Simulation summary

* zinc-blende GaP (F-43m), neutral Ga vacancy, 32-atom cell, P-rich: MACE-MPA-0+D3(BJ) (machine-learned potential) formation energy 1.84 eV
* Pt<sub>3</sub>S<sub>4</sub>Se<sub>4</sub>Sn (P2/m), neutral Pt<sub>Se</sub> (next to 1 Pt and 2 Sn), 24-atom cell, chemical potentials of the pure elements: DFT (PBE) (remark: doubtful: it includes the strain energy of another functional's geometry) formation energy 1.25 eV
* Ag<sub>2</sub>O<sub>8</sub>ReTc (I-4), neutral V<sub>O</sub> (next to 1 Tc), 24-atom cell, chemical potentials of the pure elements: DFT (r2SCAN) formation energy 3.50 eV
* AgCu<sub>5</sub>Sn<sub>2</sub> (Pmm2), neutral V<sub>Cu</sub> (site 3 of 3), 32-atom cell, chemical potentials of the pure elements: DFT (PBEsol) formation energy 0.22 eV
* AsBGaP (P3m1), neutral Ga<sub>i</sub>, 36-atom cell, chemical potentials of the pure elements: AM05 (remark: doubtful: it includes the strain energy of another functional's geometry) formation energy 2.15 eV
* Al<sub>5</sub>GaP<sub>6</sub> (Pm), neutral V<sub>P</sub> (site 6 of 6), 24-atom cell, chemical potentials of the pure elements: DFT (r2SCAN) (remark: doubtful: it includes the strain energy of another functional's geometry) formation energy 4.53 eV
* SSeSn, neutral S<sub>Sn</sub> (next to 2 S and 4 Se) in a sheet, 36-atom cell, chemical potentials of the pure elements: SevenNet-l3i5 (machine-learned potential) formation energy 2.94 eV
* Ga<sub>4</sub>S<sub>2</sub>SeTe, neutral Ga<sub>Te</sub> in a sheet, 32-atom cell, chemical potentials of the pure elements: DFT (r2SCAN) (remark: doubtful) formation energy 2.61 eV
* Sn2GeSiO8 (Cmm2), neutral O vacancy (site 3 of 4), 24-atom cell, from the pure elements: MACE-MPA-0 (machine-learned potential) formation energy 3.90 eV
* N<sub>2</sub>TaW (Pmm2), neutral V<sub>Ta</sub>, 32-atom cell, chemical potentials of the pure elements: DFT (r2SCAN) formation energy -0.40 eV
* Hf<sub>3</sub>O<sub>8</sub>Zr (Amm2), neutral V<sub>O</sub> (site 5 of 6), 24-atom cell, chemical potentials of the pure elements: MACE-MPA-0 (machine-learned potential) formation energy 5.87 eV
* BaO<sub>3</sub>Pb (Imma), neutral V<sub>O</sub> (4-fold site), 30-atom cell, chemical potentials of the pure elements: DFT (PBEsol) formation energy 1.63 eV